{"formula": "Hf1 S2 Se2 V1", "sg": "C2/m, #12", "case": "freestanding sheet, 1 layer", "xc": "HISS", "N(E) within ~0.2 eV of EF [states/eV per atom]": 0.214, "spin polarization around the Fermi energy [%]": 59.29, "highest spin moment of any atom [μ_B]": 1.781}
{"formula": "Mo2 Ni1 (101)", "sg": "I4/mcm, #140", "case": "5.5 Å film", "xc": "LDA", "N(E) within ~0.2 eV of EF [states/eV per atom]": 1.110}
{"formula": "Cu1 La1 Rh1 Y1 (110)", "sg": "F-43m, #216", "case": "7.4 Å film", "xc": "r²SCAN", "remark": "doubtful", "N(E) within ~0.2 eV of EF [states/eV per atom]": 0.787}
{"formula": "Au1 Co1 Sn4", "case": "(10-10)-oriented film, about 8 Å thick ({211} on the underlying cubic axes), with Bi for the outermost Sn", "xc": "LDA", "remark": "doubtful: a label or description may not fit the structure that was computed", "N(E) within ~0.2 eV of EF [states/eV per atom]": 0.537}
{"formula": "RhPt2Bi4", "sg": "C2/m", "xc": "vdW-DF2", "N(E) within ~0.2 eV of EF [states/eV per atom]": 0.513}
{"formula": "NbW2S5Te", "sg": "Cm", "case": "sheet, 1 layer", "xc": "mBEEF", "N(E) within ~0.2 eV of EF [states/eV per atom]": 0.347}
{"formula": "Hf2 Mg1 S4 (001)", "sg": "C2/m, #12", "case": "16.4 Å film", "xc": "mBEEF", "N(E) within ~0.2 eV of EF [states/eV per atom]": 0.274}
{"formula": "NbW2Mo4", "sg": "Fmmm", "case": "(100) surface, 7.9 Å film", "xc": "GGA-PBEsol", "N(E) within ~0.2 eV of EF [states/eV per atom]": 0.916}
{"formula": "Bi1 Ga3 (0001)", "sg": "P63/mmc, #194", "case": "11.5 Å film", "xc": "r2SCAN-L", "remark": "doubtful", "N(E) within ~0.2 eV of EF [states/eV per atom]": 0.453}
{"formula": "BaCaZn", "sg": "C2/m", "case": "(010) surface, 6.7 Å film", "xc": "GGA-PBEsol", "N(E) within ~0.2 eV of EF [states/eV per atom]": 1.193}
{"formula": "Pd1 S1 Se1", "sg": "P3m1, #156", "case": "freestanding sheet, 2 layers", "xc": "LDA", "N(E) within ~0.2 eV of EF [states/eV per atom]": 0.352}
{"formula": "Hf2 Pd1 Si2 (100)", "sg": "Immm, #71", "case": "3.8 Å film", "xc": "LDA", "N(E) within ~0.2 eV of EF [states/eV per atom]": 0.923}